* MnPtSi in Pnma: r²SCAN formation enthalpy -0.67 eV atom⁻¹
* AgSeS in P2/m: r²SCAN formation enthalpy -0.07 eV atom⁻¹
* MnRhZn in Cm: r²SCAN formation enthalpy -0.41 eV atom⁻¹
* Cs3Gd2Br9 in R-3c: r2SCAN+rVV10 formation enthalpy -2.15 eV atom⁻¹
* Li3GaGeO5 in Pna21: r²SCAN formation enthalpy -2.17 eV atom⁻¹
* Sr3ZnAl3Ge2 in P-62m: r²SCAN formation enthalpy -0.41 eV atom⁻¹
* Ba2GeBiAs in P21/m: r2SCAN+rVV10 formation enthalpy -0.94 eV atom⁻¹
* Ni5InSe8 in F-43m: r²SCAN formation enthalpy -0.37 eV atom⁻¹
* Tl3Mg2SbS6 in C2/m: r²SCAN formation enthalpy -0.79 eV atom⁻¹
* K3NaNp2Se6 in C2/m: r2SCAN+rVV10 formation enthalpy -1.63 eV atom⁻¹
* Sc2CBi in P63/mmc: r²SCAN formation enthalpy -0.78 eV atom⁻¹
* Ba3InN in C2/m: r2SCAN+rVV10 formation enthalpy -0.63 eV atom⁻¹
* Sr4In3Ga in Pmm2: r²SCAN formation enthalpy -0.53 eV atom⁻¹
* CsIn4I5 in C2/m: r2SCAN+rVV10 formation enthalpy -0.71 eV atom⁻¹
* FeCo5Al4 in P4/mmm: r²SCAN formation enthalpy -0.46 eV atom⁻¹
* Ti6As2O in C2/m: r²SCAN formation enthalpy -1.25 eV atom⁻¹